Crystal	Symmetry	Theory	Result	experimental value
CsSc12Se15	P-62m	r2SCAN meta-GGA	density 4.32 g/cm³; energy above competing phases 41 meV/atom; cohesive energy 4.98 eV/atom; states at Fermi level 0.32 per eV per atom	-
ZnGeAs₂	No. 26	r2SCAN meta-GGA	density 5.30 g/cm³; energy above competing phases 26 meV/atom; cohesive energy 2.98 eV/atom	ZnGeAs2 (I-42d): density = 5.29 g/cm³ (298 K, pycnometry)
ZnO₂	No. 205	r2SCAN meta-GGA	density 5.59 g/cm³; cohesive energy 3.27 eV/atom	density = 5.5 g/cm³
Li7Ag32AuF40	P4	r2SCAN meta-GGA	density 7.12 g/cm³; energy above competing phases 36 meV/atom; cohesive energy 3.24 eV/atom; states at Fermi level 0.04 per eV per atom	-
α-Fe₂O₃	-	r2SCAN meta-GGA	density 5.32 g/cm³; energy above competing phases -80 meV/atom; cohesive energy 5.26 eV/atom	density = 5.27 g/cm³ (hematite, X-ray), cohesive energy = 4.9479 eV per atom (hexagonal, 0 K)
BaNi3Co2O10	Cmcm	r²SCAN+U+rVV10	density 4.73 g/cm³; energy above competing phases 48 meV/atom	-
Ge₁₁Si₅O₃₂	No. 65	r2SCAN meta-GGA	density 5.68 g/cm³; energy above competing phases 61 meV/atom	-
Zr4PbB2N2	P-6m2	DFT (PBEsol)	density 8.40 g/cm³; energy above competing phases 59 meV/atom; states at Fermi level 0.41 per eV per atom	-
Tb₃ScS₆	No. 206	r2SCAN meta-GGA	density 4.80 g/cm³; energy above competing phases 19 meV/atom	-
Tm₃AsSe₂	No. 71	r2SCAN meta-GGA	density 8.97 g/cm³; energy above competing phases -2 meV/atom; states at Fermi level 0.36 per eV per atom	-
Na₂Li₈Cu₁₉	No. 164	r²SCAN+rVV10	density 5.32 g/cm³; energy above competing phases 54 meV/atom; cohesive energy 3.18 eV/atom; states at Fermi level 0.31 per eV per atom	-
Co₂Ni₅Ga₄Sb₄	No. 12	r²SCAN+rVV10	density 8.45 g/cm³; energy above competing phases 79 meV/atom; cohesive energy 4.08 eV/atom; states at Fermi level 0.39 per eV per atom	-